Calculated properties

compound  space group  system  theory  remark  result
CuAu-ordered GaAlAs2  P-4m2  Ni on Al's site, an ordered alloy, with the pure elements as reservoirs  r2SCAN with HSE06 band edges  not checked against measurements  formation energy with the Fermi level at midgap 1.94 eV; stable charge state q at midgap EF -1 e
rhombohedral bismuth telluride  -  Ta in an interstitial position, μi = μi(pure element) for every species  HSE06  a lower state may be missing; a hybrid suits this metal reservoir poorly; not checked against measurements  formation energy with the Fermi level at midgap 1.28 eV; stable charge state q at midgap EF 3 e; formation energy at the VBM for charge state +4 -0.31 eV; formation energy at the VBM for charge state +3 -0.01 eV; formation energy at the VBM for charge state +2 0.63 eV; formation energy at the VBM for charge state +1 1.45 eV
orthorhombic perovskite lead zirconate  Pbam, No. 55  Ru in an interstitial position, μi = μi(pure element) for every species  r2SCAN with HSE06 band edges  a lower state may be missing; not checked against measurements  formation energy with the Fermi level at midgap 2.43 eV; stable charge state q at midgap EF 2 e
GeSi₃  P4̄m2, No. 115  Ce incorporated on the Si sublattice, ordered alloy, host site 2g (neighbors: 2 × Si, 2 × Ge, ⟨d⟩ = 2.38 Å), μi = μi(pure element)  HSE06  a hybrid suits this metal reservoir poorly; not checked against measurements  formation energy with the Fermi level at midgap 1.57 eV; stable charge state q at midgap EF 0.00 e; formation energy at the VBM for charge state +1 1.14 eV; formation energy at the VBM for charge state 0 1.57 eV; formation energy at the VBM for charge state -1 2.08 eV